Compound & Space group & Theory & Result \\
\hline
Pd2AuSn2 & P3m1 & r²SCAN & bare plasma frequency ω_pl 5.11 eV; Fermi velocity v_F (rms) 7.52 ×10⁵ m/s; electrical resistivity times electron MFP 16.2 ×10⁻¹⁶ Ω m²; minimum plasma energy ħω_p 4.05 eV; maximum plasma energy ħω_p 5.56 eV; ρλ product along the best axis 14.1 ×10⁻¹⁶ Ω m² \\
cubic SnCuRhNi & F-43m, no. 216 & r²SCAN & bare plasma frequency ω_pl 5.69 eV; Fermi velocity v_F (rms) 5.33 ×10⁵ m/s; electrical resistivity times electron MFP 9.49 ×10⁻¹⁶ Ω m²; spin polarization P of the electric current 18 % \\
tetragonal TiLaPO & P4/nmm, no. 129 & r²SCAN & bare plasma frequency ω_pl 2.90 eV; Fermi velocity v_F (rms) 3.59 ×10⁵ m/s; electrical resistivity times electron MFP 21.4 ×10⁻¹⁶ Ω m²; minimum plasma energy ħω_p 0.48 eV; maximum plasma energy ħω_p 3.54 eV; ρλ product along the best axis 14.4 ×10⁻¹⁶ Ω m² \\
rhombohedral Rh3NiSr2 & R-3m, no. 166 & r²SCAN & bare plasma frequency ω_pl 3.51 eV; Fermi velocity v_F (rms) 3.25 ×10⁵ m/s; electrical resistivity times electron MFP 15.0 ×10⁻¹⁶ Ω m²; minimum plasma energy ħω_p 2.56 eV; maximum plasma energy ħω_p 3.90 eV; ρλ product along the best axis 13.2 ×10⁻¹⁶ Ω m² \\
triclinic Pa2TlCl8 & P-1, no. 2 & r²SCAN+rVV10 & bare plasma frequency ω_pl 0.27 eV; Fermi velocity v_F (rms) 0.54 ×10⁵ m/s; electrical resistivity times electron MFP 394 ×10⁻¹⁶ Ω m²; minimum plasma energy ħω_p 0.16 eV; maximum plasma energy ħω_p 0.38 eV; ρλ product along the best axis 208 ×10⁻¹⁶ Ω m² \\
tetragonal HfAs2 & I4/mcm, no. 140 & r²SCAN & bare plasma frequency ω_pl 2.97 eV; Fermi velocity v_F (rms) 6.94 ×10⁵ m/s; electrical resistivity times electron MFP 39.1 ×10⁻¹⁶ Ω m²; minimum plasma energy ħω_p 2.68 eV; maximum plasma energy ħω_p 3.47 eV; ρλ product along the best axis 29.0 ×10⁻¹⁶ Ω m² \\
orthorhombic In3Pt4Mg2 & Cmce, no. 64 & r²SCAN & bare plasma frequency ω_pl 4.48 eV; Fermi velocity v_F (rms) 6.65 ×10⁵ m/s; electrical resistivity times electron MFP 17.0 ×10⁻¹⁶ Ω m²; minimum plasma energy ħω_p 3.53 eV; maximum plasma energy ħω_p 5.20 eV; ρλ product along the best axis 13.1 ×10⁻¹⁶ Ω m² \\
triclinic Sn2CoDy & P-1, no. 2 & r²SCAN & bare plasma frequency ω_pl 1.95 eV; Fermi velocity v_F (rms) 3.44 ×10⁵ m/s; electrical resistivity times electron MFP 47.8 ×10⁻¹⁶ Ω m²; minimum plasma energy ħω_p 1.24 eV; maximum plasma energy ħω_p 2.44 eV; ρλ product along the best axis 32.2 ×10⁻¹⁶ Ω m² \\